Simulation summary

H_i near the Al2O3/Al0.25Ga0.75N(0001) interface, 2.4 Å into the amorphous Al2O3 from interface 1, the Ga face, (0001), of Al0.25Ga0.75N against Al2O3, bonded to 1 O at charge +1, bonded to 3 Al at charge -1, Fermi level at the VBM of Al0.25Ga0.75N, against H2 molecules by r²SCAN (remark: one site in one model; not checked against measurements) → formation energy (charge 0) 2.27 eV, formation energy (charge -1) 3.17 eV
CNH2 on Si-terminated NbSi2(10-12) by optB88-vdW//rev-vdW-DF2 (remark: the same calculation in rev-vdW-DF2 missed its lab check; the surface itself rearranges) → formation energy (against CH4(g), NH3(g) and H2(g)) 1.18 eV
F_O defect in a-In-Ga-Zn-O with a cation ratio of In:Ga:Zn = 1:2:1, EF at CBM, vs. ½F2 and ½O2, original O-site coordination: 1 Ga (1.86 Å) + 2 In (2.06, 2.16 Å) by r²SCAN (remark: a learned potential made the glass; not checked against measurements; one site in one model; may include the glass's own relaxation; the ion has left its site, so it's more like an interstitial near a neutral vacancy) → formation energy (charge -1) 0.06 eV
chlorine interstitial defect in amorphous In-Ga-Zn oxide of metal composition In:Ga:Zn = 3:2:1, site optimized at q = -1 to chloride, Cl bound to Ga, In and In neighbors at 2.44, 2.55 and 2.69 Å respectively, εF at the CBM, Cl chemical potential from ½Cl2 by HSE06 (relaxed in HSE06) (remark: a learned potential made the glass; not checked against measurements; one site in one model) → formation energy (charge -1) -0.24 eV
CH3CH(CH3)NC(CH2)NCH(CH3)CH3 on Si-terminated NiSi2(111) by r2SCAN+rVV10//rev-vdW-DF2 (remark: the same calculation in rev-vdW-DF2 missed its lab check) → formation energy (against CH4(g), NH3(g) and H2(g)) 6.36 eV
adsorbed H atom on Pt(111) by rev-vdW-DF2 (remark: this method missed its lab check) → formation energy (against H2(g)) -0.46 eV
(O2)_i in amorphous In–Ga–Zn–O (In:Ga:Zn = 2:1:1), at a site beside a void where it rests at charge 0 as a triplet O2 molecule, with O bonded to In at 2.54 Å, In at 2.57 Å, and O bonded to no metal, Fermi level at the conduction band minimum, against O2 gas by HSE06 (remark: a learned potential made the glass; not checked against measurements, and a related check on crystals missed; without dispersion; one site in one model) → formation energy (charge 0) 1.75 eV, formation energy (charge -1) 0.82 eV
cyclo-C(CH2CH3)CH2CHCHCHCH adsorption structure on Mo(110) by r2SCAN+rVV10//rev-vdW-DF2 (remark: the same calculation in rev-vdW-DF2 missed its lab check) → formation energy (against CH4(g) and H2(g)) 5.81 eV
Ir(acac)2* on the Ir(111) surface, acac: acetylacetonate by r2SCAN+rVV10//rev-vdW-DF2 (remark: the same calculation in rev-vdW-DF2 missed its lab check) → formation energy (against Ir(s), CH4(g), H2O(g) and H2(g)) 10.59 eV
CH3C(C)CH3 on Si-terminated Mo5Si3(110) by optB88-vdW//rev-vdW-DF2 (remark: the same calculation in rev-vdW-DF2 missed its lab check) → formation energy (against CH4(g) and H2(g)) 2.85 eV
CH3N* on Co/Si-terminated CoSi2(110) by optB88-vdW//rev-vdW-DF2 (remark: the same calculation in rev-vdW-DF2 missed its lab check) → formation energy (against CH4(g), NH3(g) and H2(g)) -0.01 eV
N_O defect in amorphous InGaZnO4 with a low mass density of 5.24 g cm⁻³, avg. of 3 sites, 2 In + 2 Zn around the defect anion, EF = E_CBM, vs. ½N2 and ½O2 by HSE06 (remark: a learned potential made the glass; not checked against measurements, and a related check on crystals missed) → formation energy (charge -1) 3.69 eV
OC(O)CFO on the (111) surface of copper by rev-vdW-DF2 (remark: this method missed its lab check) → formation energy (against H2O(g), CH4(g), HF(g) and H2(g)) 4.08 eV
SiH3SiH2 adsorbed on Rh(111) precovered with 1.3 acac per nm², 1.57 nm² cell, acac: acetylacetonate by optB88-vdW//rev-vdW-DF2 (remark: the same calculation in rev-vdW-DF2 missed its lab check on clean surfaces) → formation energy (against SiH4(g) and H2(g)) 1.32 eV
F_O defect in a-In-Ga-Zn-O with a cation ratio of In:Ga:Zn = 2:2:1, O site coordinated by one Ga (1.93 Å), two In (2.09, 2.15 Å) and one Zn (2.15 Å) in the pristine host, Fermi level at CBM, relative to ½F2 and ½O2 by r²SCAN (remark: a learned potential made the glass; not checked against measurements; one site in one model) → formation energy (charge +1) -1.17 eV
cyclo[CCCHCHCH] adsorbed on Ni/Si-terminated NiSi(111) by optB88-vdW//rev-vdW-DF2 (remark: the same calculation in rev-vdW-DF2 missed its lab check) → formation energy (against CH4(g) and H2(g)) 5.30 eV